Calculated properties

Formula & Functional & Remark & Log10 of the forward rate constant in s⁻¹ (200 °C) & Log10 of the forward rate constant in s⁻¹ (300 °C) & Log10 of the forward rate constant in s⁻¹ (400 °C) & Log10 of the backward rate constant in s⁻¹ (300 °C, per site at unit coverages) \\
\hline
the reaction SiH2OH* → SiH2* + OH* on Mo(110) & harmonic transition-state theory on r2SCAN+rVV10//rev-vdW-DF2 & the same calculation in rev-vdW-DF2 missed its lab check on barriers & 6.3 & 7.4 & 8.1 & 4.0 \\